Calculated properties

PET-OMat-S (machine-learned potential) predicts that Cu2ZrP2 [P-3m1] (+3% uniaxial strain along [0001]) has a lowest zone-centre optic mode frequency (negative when imaginary) of 105.5 cm⁻¹.